{"formula": "Tl2HfSeS2(10-3) slab", "sg": "P21/m, No. 11", "xc": "r2SCAN+rVV10", "surface energy [J/m2]": 0.29}
{"formula": "CsIn5S8(201) slab", "sg": "C2/m, No. 12", "xc": "r2SCAN", "surface energy [J/m2]": 0.22}
{"formula": "SrPd8Cu4(001) slab", "sg": "I4/mmm, No. 139", "xc": "r2SCAN", "surface energy [J/m2]": 1.53}
{"formula": "NaBa4Cd3(010) slab", "sg": "Pmmm, No. 47", "xc": "r2SCAN", "surface energy [J/m2]": 0.37}
{"formula": "NbO(AsO4)", "sg": "Cc, No. 9", "case": "(010) slab", "xc": "r2SCAN", "surface energy [J/m2]": 1.17}
{"formula": "ZnSnF6(01-12) slab", "sg": "R-3, No. 148", "xc": "r2SCAN", "remark": "may be polar", "surface energy [J/m2]": 1.70}
{"formula": "ZnSnAsP(101) slab", "sg": "I212121, No. 24", "xc": "r2SCAN+rVV10", "surface energy [J/m2]": 0.85}
{"formula": "Ca2MgWO6(111) slab", "sg": "P21/c, No. 14", "xc": "r2SCAN+rVV10", "surface energy [J/m2]": 1.48}